Simulation summary

[DFT-LDA] Zr2TiS6 [P-31m]: frequency of the lowest Γ-point optical mode (negative values denote imaginary frequencies) = 70.03 cm-1
[GGA-PBEsol] ordered Ga0.8Al0.2As [I-4], (001) in-plane biaxial strain of +1.5%, no out-of-plane cell relaxation: frequency of the lowest Γ-point optical mode (negative values denote imaginary frequencies) = 86.26 cm-1
[GFN1-xTB (tight binding)] Ga2AlAs3 [I-4m2], +1.2% (001) biaxial strain: frequency of the lowest Γ-point optical mode (negative values denote imaginary frequencies) = 60.18 cm-1
[GGA-PBEsol] MnFe3Te4 [P-42m]: frequency of the lowest Γ-point optical mode (negative values denote imaginary frequencies) = -34.04 cm-1
[r2SCAN+D3(BJ)] C38H22 [P21/c], at 0.5 GPa: frequency of the lowest Γ-point optical mode (negative values denote imaginary frequencies) = 34.33 cm-1
[rVV10] Ba2N [R-3m]: frequency of the lowest Γ-point optical mode (negative values denote imaginary frequencies) = 59.85 cm-1
[SevenNet-l3i5 (machine-learned potential)] Ni2RhAl5 [Imm2]: frequency of the lowest Γ-point optical mode (negative values denote imaginary frequencies) = 58.16 cm-1
[rVV10] C4H7BrINS2 [Cc], at 3 gigapascals: frequency of the lowest Γ-point optical mode (negative values denote imaginary frequencies) = 47.76 cm-1
[GGA-PBEsol] Ba2MgHgO4 [P2/m]: frequency of the lowest Γ-point optical mode (negative values denote imaginary frequencies) = 18.86 cm-1, ε∞ (isotropic average) = 3.863, isotropically averaged refractive index n(λ → ∞) = 1.965
[MACE-MPA-0 (machine-learned potential)] Bi2FeScO6 [P4/mmm]: frequency of the lowest Γ-point optical mode (negative values denote imaginary frequencies) = -287.1 cm-1
[GGA-PBEsol] SrCuS2 [P4/mmm]: frequency of the lowest Γ-point optical mode (negative values denote imaginary frequencies) = 66.51 cm-1
[SevenNet-l3i5 (machine-learned potential)] SbB2NAs2 [Imm2]: frequency of the lowest Γ-point optical mode (negative values denote imaginary frequencies) = -84.73 cm-1
[PET-OMat-S (machine-learned potential)] Cs2KCoC6N6 [Fm-3m]: frequency of the lowest Γ-point optical mode (negative values denote imaginary frequencies) = -90.35 cm-1
[GFN1-xTB (tight binding)] ordered In0.4Al0.6P [R3m]: frequency of the lowest Γ-point optical mode (negative values denote imaginary frequencies) = 35.95 cm-1
[GGA-PBEsol] ordered AlP0.6As0.4 [C2]: frequency of the lowest Γ-point optical mode (negative values denote imaginary frequencies) = 122.8 cm-1, ε∞ (isotropic average) = 8.809, isotropically averaged refractive index n(λ → ∞) = 2.968
[SG4] K2SiS3 [C2/m]: frequency of the lowest Γ-point optical mode (negative values denote imaginary frequencies) = 39.36 cm-1